Computed values

r2SCAN run on (32-52) twin boundary in hexagonal close-packed ruthenium finished: closest Ru-Ru approach = 2.34 Å